K2CuBi (Cmcm, no. 63) by PET-MAD-S 1.6 (machine-learned potential) (remark: without LO-TO splitting) => highest-frequency Γ mode without LO–TO splitting 222 cm^-1
LiCu3O2 (P2, no. 3) by GGA-PBEsol => lowest zone-centre optic mode frequency (negative when imaginary) 50.74 cm^-1
RbLaF4 (P4/mmm, no. 123) by r²SCAN (remark: without LO-TO splitting) => highest-frequency Γ mode without LO–TO splitting 371 cm^-1
Pd3Pt5In4 (P-1, no. 2) by r²SCAN => theoretical density 14.61 g cm⁻³, mean nearest-neighbour (NN) spacing 2.769 Å, a 4.849 Å, unit cell dimension b 6.598 Å, c-axis lattice parameter 7.022 Å, average distance d_avg from Pd to the 12 nearest atoms 2.858 Å
MgK2ZnF6 (Fm-3m) by SevenNet-l3i5 (machine-learned potential) => enthalpy of formation -2.97 eV atom⁻¹
RuCd2 (I4/mcm, no. 140) by GAM => enthalpy of formation 0.39 eV atom⁻¹
CdI2-type SnSe2, uniaxial [1-100] strain of +2.25% by optB88-vdW => calculated smallest valence-to-conduction band gap at the same k-point 0.791 eV; vs expt.: unstrained SnSe2 (CdI2 type (C6), P-3m1): smallest direct gap = 1.62 eV (direct transition, optical absorption)
MgYRh4 (F-43m) by r²SCAN => average DOS within approximately ±0.2 eV of the Fermi level 0.734 states/eV per atom, unscreened plasma energy averaged over polarisation directions 4.609 eV, orientationally averaged ρλ figure of merit 11.40 10⁻¹⁶ Ω m²
Ca8Cd3Ag (P422, no. 89) by GGA-PBEsol => B0 29 GPa
LiCuIn2Se4 (I-42m) by LDA => cell volume per atom 24.4 Å³ per atom
BaMgOPo (P63mc, no. 186) by r²SCAN (remark: doubtful: two programs disagree under PBEsol) => refractive index difference ne − no -0.194
Y3NiCu2Al3 (P-62m) by MACE-MPA-0 (machine-learned potential) => cell volume per atom 19.2 Å³ per atom